DFT results

Within r²SCAN+D3(BJ), C7H4BrNS (space group P21) (pressure: 3 GPa) is found to have a calculated energy band gap of 2.31 eV.
Within HSE12, C2H3As (space group Cmc21) is found to have a calculated energy band gap of 4.38 eV.
Within r²SCAN+D3(BJ)-ATM, C3H6N8 (space group P-1) (pressure: 4 GPa) is found to have a calculated energy band gap of 4.11 eV.
Rh4CuAl5 (space group P4/mmm) (biaxially strained by -2.4% in the (001) plane) was studied in BLYP, where its calculated energy band gap equals 0.00 eV.
Within PBEsol, Mo3VS8 (space group P-6m2) (biaxially strained by +1.5% in the (0001) plane) is found to have a calculated energy band gap of 0.00 eV.
Within GW (G0W0 from PBE), ZrGeO4 (space group Cmmm) is found to have a calculated energy band gap of 2.99 eV.
Pb4Ge3Sn (space group Cmm2) (+2% biaxial strain in the (100) plane) was studied in optPBE-vdW, where its calculated energy band gap equals 0.00 eV.
Ta4Mo3 (space group I4/mmm) (+2% uniaxial strain along [100], other dimensions held) was studied in revTPSS, where its calculated energy band gap equals 0.00 eV.
Within vdW-DF-C09, LaZnAl2Si (space group I4mm) is found to have a calculated energy band gap of 0.00 eV.
stibnite-type Bi2S3 was studied in M06, where its calculated energy band gap equals 2.82 eV. When it is measured, the band gap is 1.3 eV (direct).
Within HSE06, Ga4Se4TeS (space group C2/m) (fixed Sb4Se4TeS cell) is found to have a calculated energy band gap of 0.00 eV.
Bi2S2Te (space group R3m) was studied in HSE06+D3(BJ), where its calculated energy band gap equals 0.95 eV.